First-principles data

- CsCr2NS2 [Pmm2]: r²SCAN volume per atom 19.4 Å³ per atom
- TiCoGe [F-43m]: r²SCAN volume per atom 14.8 Å³ per atom
- Ba2VH6 [Fm-3m]: r²SCAN volume per atom 14.8 Å³ per atom
- LiNiCoF6 [Cmmm]: r2SCAN+U volume per atom 10.6 Å³ per atom